First-principles data

| Formula | Symmetry | System | Functional | Result | experiment |
|---|---|---|---|---|---|
| ZrRhPdAg | Pmmm | - | GGA-PBEsol | lowest zone-centre optic mode frequency (negative when imaginary) 130.1 cm-1 | - |
| ThO2 | Fm-3m | - | r²SCAN | lowest zone-centre optic mode frequency (negative when imaginary) 272.8 cm-1; average lattice thermal conductivity at 300 K 15.69 W m⁻¹ K⁻¹; average κ_L at 300 K (isotopically pure) 15.70 W m⁻¹ K⁻¹ | thermal conductivity = 10 W/(m K) (cubic, ceramic, 293 K) |
| Co2FeAl | Fm-3m | -2.4% axial strain in the [001] direction | EAM (force field) | lowest zone-centre optic mode frequency (negative when imaginary) 194.7 cm-1 | - |
| CaSiF6 | Fm-3m | - | HSE06 | lowest zone-centre optic mode frequency (negative when imaginary) 15.05 cm-1 | - |